harmonic transition-state theory on optB88-vdW//rev-vdW-DF2 predicts that the reaction Ru(acac)2(CO)2* → Ru(acac)(CO)2* + acac* on Ru(0001) precovered with 23.9 B per nm² (1.59 nm² cell, acac: acetylacetonate) (remark: the same calculation in rev-vdW-DF2 missed its lab check on clean surfaces' barriers; the surface itself rearranges; the search may have missed a lower arrangement of the layer; only an estimate, as no saddle converged; may be too fast, as any rise to the separated fragments isn't counted) has a log10 of the forward rate constant in s⁻¹ (200 °C) of -7.1, a log10 of the forward rate constant in s⁻¹ (300 °C) of -3.7, a log10 of the forward rate constant in s⁻¹ (400 °C) of -1.3 and a log10 of the reaction probability per collision from the gas (300 °C) of -7.0.
harmonic transition-state theory on rev-vdW-DF2 gives the reaction Co(iPr-dad)2* → Co(CH3CH(CH3)NCHCNCH(CH3)CH3)(iPr-dad)* + H* on Si-terminated CoSi2(111) precovered with 4.0 I per nm² (1.49 nm² cell, iPr-dad: 1,4-diisopropyl-1,4-diazabutadiene) (remark: this method missed its lab check on clean surfaces' barriers; may be too fast, as any rise to the separated fragments isn't counted) a log10 of the forward rate constant in s⁻¹ (200 °C) of 3.8, a log10 of the forward rate constant in s⁻¹ (300 °C) of 5.4, a log10 of the forward rate constant in s⁻¹ (400 °C) of 6.5 and a log10 of the reaction probability per collision from the gas (300 °C, if the layer doesn't block it) of -5.4.
harmonic transition-state theory on r2SCAN+rVV10//rev-vdW-DF2 predicts that the reaction Al(EtCp)I2* → AlI2* + (EtCp)* on Al-terminated Ni2Al3(10-11) (remark: the same calculation in rev-vdW-DF2 missed its lab check on barriers; an adsorbate's ring lies on the surface, and has nearly left its metal) has a log10 of the forward rate constant in s⁻¹ (200 °C) of 8.1, a log10 of the forward rate constant in s⁻¹ (300 °C) of 8.9 and a log10 of the forward rate constant in s⁻¹ (400 °C) of 9.4.
harmonic transition-state theory on optB88-vdW//rev-vdW-DF2 gives the reaction Hf(MeCp)(NH)* → Hf(NH)* + (MeCp)* on Hf/N-terminated HfN(100) (remark: the same calculation in rev-vdW-DF2 missed its lab check on barriers; close to its periodic image, so may depend on the cell's size) a log10 of the forward rate constant in s⁻¹ (200 °C) of -6.6, a log10 of the forward rate constant in s⁻¹ (300 °C) of -3.4, a log10 of the forward rate constant in s⁻¹ (400 °C) of -1.1 and a log10 of the backward rate constant in s⁻¹ (300 °C, per site at unit coverages) of 4.3.
harmonic transition-state theory on r2SCAN+rVV10//rev-vdW-DF2 predicts that the Rh(100) surface reaction CpH_ads → Cp_ads + H_ads (remark: the same calculation in rev-vdW-DF2 missed its lab check on barriers) has a log10 of the forward rate constant in s⁻¹ (200 °C) of 12.2, a log10 of the forward rate constant in s⁻¹ (300 °C) of 12.4, a log10 of the forward rate constant in s⁻¹ (400 °C) of 12.5, a log10 of the backward rate constant in s⁻¹ (300 °C, per site at unit coverages) of 3.8 and a log10 of the reaction probability per collision from the gas (300 °C) of 0.0.
harmonic transition-state theory on RPBE//rev-vdW-DF2 gives the reaction Al(CH3CH(CH2)CH3)2(dmap)* → Al(CH3CH(CH2)CH3)(dmap)* + CH3CH(CH2)CH3* on Al-terminated NiAl(100) (dmap: 1-dimethylamino-2-propoxide) a log10 of the forward rate constant in s⁻¹ (200 °C) of 8.4, a log10 of the forward rate constant in s⁻¹ (300 °C) of 9.1, a log10 of the forward rate constant in s⁻¹ (400 °C) of 9.6, a log10 of the backward rate constant in s⁻¹ (300 °C, per site at unit coverages) of -0.6 and a log10 of the reaction probability per collision from the gas (300 °C) of -7.9.
harmonic transition-state theory on r2SCAN+rVV10//rev-vdW-DF2 predicts that the reaction AlH(hfac)* → AlH* + hfac* on Al/Cu-terminated θ-CuAl2(101) (hfac: hexafluoroacetylacetonate) (remark: the same calculation in rev-vdW-DF2 missed its lab check on barriers; the saddle has no imaginary mode on a rigid slab) has a log10 of the forward rate constant in s⁻¹ (200 °C) of -1.2, a log10 of the forward rate constant in s⁻¹ (300 °C) of 1.4 and a log10 of the forward rate constant in s⁻¹ (400 °C) of 3.2.
harmonic transition-state theory on optB88-vdW//rev-vdW-DF2 predicts that the reaction Al(C2H5)* + H* → Al* + C2H6* on Al-terminated D023-ZrAl3(110) (remark: the same calculation in rev-vdW-DF2 missed its lab check on barriers) has a log10 of the forward rate constant in s⁻¹ (200 °C, per site at unit coverages) of -6.3, a log10 of the forward rate constant in s⁻¹ (300 °C, per site at unit coverages) of -2.9, a log10 of the forward rate constant in s⁻¹ (400 °C, per site at unit coverages) of -0.5 and a log10 of the backward rate constant in s⁻¹ (300 °C, per site at unit coverages) of -4.1.